hexagonal WSi2 (tungsten silicide) in P6/mmm was studied in MACE-MPA-0 (machine-learned potential), where its energy relative to the MoSi2-type phase equals 665.1 meV/atom.